Computed values

r2SCAN+D4 predicts that the GaB2P2Sb (11-20) surface (space group P3m1) (7.2 Å film) has an electron affinity of 4.56 eV.
GGA-PBEsol predicts that the RbCdInCl6 (11-20) surface (space group P312) (6.7 Å film) has an electron affinity of 4.12 eV.
SCAN gives the ordered MgS0.2Te0.8 (100) surface (space group I-4m2) (9.0 Å film) (remark: doubtful: the cells may differ in a second way, such as a distortion that only some of them made, so their differences needn't come from the stated change) an electron affinity of 3.07 eV.
HSEsol gives the ordered CdS0.2Te0.8 (11-20) surface (space group R3m) (9.0 Å film) an electron affinity of 3.87 eV.
SOGGA gives the CuSbS2 (110) surface (space group C2/c) (9.8 Å film) an electron affinity of 4.49 eV. In experiments on CuSbS2 (phase not stated), the electron affinity is 3.43 eV (measured ionisation energy minus 300 K indirect gap, XPS and optical absorption).
SCAN+rVV10 gives the GeO2 (110) surface (space group C2/m) (11.3 Å film) an electron affinity of 5.33 eV.
GGA-PBEsol gives the PtGeS (010) surface (space group Pca21) (11.8 Å film) an electron affinity of 4.41 eV.
optB88-vdW gives the K2CdCl4 (100) surface (space group C2/m) (11.5 Å film) an electron affinity of 2.74 eV.
GAM predicts that the (100) surface of KGeNO (space group Pca21) (8.6 Å film) has an electron affinity of 2.24 eV.
r2SCAN+rVV10 gives the IrAlF6 (10-10) surface (space group R-3) (4.3 Å film) an electron affinity of 6.36 eV.
LDA gives the (010) surface of In2SnTeO8 (space group Cmmm) (7.0 Å film) an electron affinity of 6.48 eV.
OFR2 gives the (110) surface of half-Heusler TiNiGe (space group F-43m) (11.9 Å film) an electron affinity of 3.97 eV.
N12 gives a two-dimensional crystal of ordered Hf0.6Ti0.4S2 an electron affinity of 5.51 eV.
LDA gives the (100) surface of Rb2SiH5F (space group I4mm) (8.6 Å film) an electron affinity of 2.11 eV.
r²SCAN predicts that the (110) surface of Ba3ZnN2O (space group P4/mmm) (5.7 Å film) has an electron affinity of 1.21 eV.
BEEF-vdW predicts that a two-dimensional crystal of Bi3Sb3S4Te5 (space group P1) (1 layer) (remark: doubtful) has an electron affinity of 4.46 eV.